Simulation summary

At the r²SCAN+rVV10 level, ordered Cs₂CdGe₀.₅Si₀.₅Te₄ in Cc shows a net magnetic moment μ of 0.00 Bohr magnetons per atom.
At the r²SCAN level, Al₃NbO₂₀Ta₂Ti₄ in Cm shows a G of 118 GPa and a Young's modulus of elasticity of 298 GPa.
According to r²SCAN, Fe3Pd in Fm-3m has a highest magnetic moment on any atom of 3.17 μ_B, a magnetisation μ0M of 2.09 T, an absolute DOS spin polarization at EF of 57 % and an energy of the lowest non-ferromagnetic order relative to the ferromagnetic state of 171 meV per magnetic atom.
At the GGA-PBEsol level, Al₆Au₂Pt in Immm (wavelength: 633, thickness: 10) shows a lowest plasma energy Ep over electric-field directions of 7.34 eV, a second-highest principal plasma energy divided by the highest of 0.98, a transparency bandwidth above the lowest plasmon energy of 0.00 eV, a spectral reflectance at 633 nm of 83 %, a LSPR quality factor −ε′/ε″ (λ = 633 nm) of 3.09 and a CIE L* of 75.
According to r²SCANh, ordered Ga₀.₅Al₁.₅O₃ in R3̄ (remark: without LO-TO splitting) has a maximum zone-center phonon frequency (no LO-TO splitting) of 832 cm⁻¹.
At the r²SCAN level, wurtz-stannite Cu₂HgSe₄Si shows a mean atomic volume of 22.5 Å³ per atom.
According to r²SCAN, the (201) surface of CaZnAlSbO6 in P42/n (remark: may be polar) has a surface energy per unit area of 1.70 J/m2.
At the HSE06 level, B₂BeO₄ in Pc (temperature: 300, grain: 20) shows a largest eigenvalue of the κl tensor at room temperature (HSE06 + BTE) of 159.51 W/m-K, an average lattice thermal conductivity without isotope scattering at room temperature from the Boltzmann transport equation using HSE06 of 140.55 W/m-K, a τ_4ph⁻¹/τ_tot⁻¹ for heat-carrying phonons at room temperature (HSE06, Boltzmann equation) of 1.3 %, a Λ50 at room temperature (phonon BTE, HSE06) of 235.2 nm, a 300 K lattice thermal conductivity (LTC) along a from the Peierls–Boltzmann equation using HSE06 of 117.29 W/m-K and a bb component of the lattice thermal conductivity tensor at room temperature (BTE with HSE06 force constants) of 134.99 W/m-K.